Simulation summary

r2SCAN+rVV10 gives Cd on the Bi site in rhombohedral Bi₂Te₃ a QTAIM charge of the Cd atom with the defect in the -1 charge state of 0.64 e.